Computed values

monoclinic Rb₂ZrCl₂I₄ (space group C2/m, #12) by DFT-HSE06 -> cell length a 13.21 Å, lattice constant b 8.273 Å, unit-cell parameter c 6.750 Å
monoclinic Cu₂ZnGeS₃Te (space group Cm, #8) by DFT-r2SCAN -> cell length a 7.785 Å, lattice constant b 7.657 Å, unit-cell parameter c 6.694 Å
monoclinic Li-Ba-Bi compound Li₄Ba₃Bi₄ (space group C2/m, #12) by DFT-r2SCAN -> cell length a 9.373 Å, lattice constant b 16.82 Å, unit-cell parameter c 5.109 Å
SrCu3Ge2 (space group P63/mmc), Ag substituting for Cu (7-fold site), 1 in 18 by DFT-r2SCAN -> cell length a 4.141 Å, unit-cell parameter c 14.49 Å, average distance from the dopant site to its 7 nearest neighbors 2.648 Å, volume change per atom 1.265 %